Simulation summary

According to GAM, substitutional silicon on the aluminum site (Si_Al) (site 1 of 3) in trigonal Al3Ga3P5Sb in P3m1, No. 156 (1/9 substitution) has a ΔE_sub of 0.93 eV.
At the DFT (PBEsol) level, substitutional yttrium on the bismuth site (Y_Bi) (6-fold site) in pilsenite (Bi4Te3) (1/16 substitution) shows a ΔE_sub of -2.60 eV.